DFT results

| compound | case | theory | remark | κ_lat at 300 K with boundary scattering (L = 20 nm) [W/m·K] | κ_lat at 300 K with boundary scattering (L = 100 nm) [W/m·K] | κ_lat at 300 K with boundary scattering (L = 1000 nm) [W/m·K] |
|---|---|---|---|---|---|---|
| sapphire (Al₂O₃) | Sb incorporated on the Al sublattice, isotropic average, with 1e20 neutral defects per cm³ | HSE06 (partly with r²SCAN force constants) + T-matrix and Boltzmann transport | the same calculation in r2SCAN missed its lab check; may not be converged in the phonon mesh | 10.2 | 15.1 | 21.1 |